Calculated properties

r²SCAN+rVV10 predicts that a single W atom adsorbed at an A-type, square-microfaceted step of Zn(0001) (remark: this method missed its lab check on barriers; the adatom is metastable, as it's lower once it enters or rearranges the surface; the adatom is partly embedded, or the surface buckles under it; probably depends on the cell's size) has an energy barrier for hops parallel to the step, at its lower edge of 1.105 eV.

PBEsol predicts that a single Sn adatom at a triangular-microfacet step edge (B step) on the (0001) face of Ti (remark: the same calculation in r2SCAN+rVV10 missed its lab check on barriers; the adatom is metastable, as it's lower once it enters or rearranges the surface) has an energy barrier for hops parallel to the step, at its lower edge of 0.095 eV and a step-edge exchange barrier for downward transport, referenced to the adatom at the upper edge of 0.073 eV.

RPBE gives a single Ti adatom at a close-packed step of Au(100) (remark: the same calculation in r2SCAN+rVV10 missed its lab check on barriers; a lower site may have been missed; the adatom is metastable, as it's lower once it enters or rearranges the surface) an energy barrier for hops parallel to the step, at its lower edge of 0.283 eV.

RPBE gives a single Mo atom adsorbed at an A-type, square-microfaceted step of Mg(0001) (remark: the same calculation in r2SCAN+rVV10 missed its lab check on barriers; the adatom is metastable, as it's lower once it enters or rearranges the surface) an energy barrier for hops parallel to the step, at its lower edge of 0.365 eV, a downhill hopping barrier across the step, from the upper edge of 0.396 eV and a step-edge exchange barrier for downward transport, referenced to the adatom at the upper edge of 0.026 eV.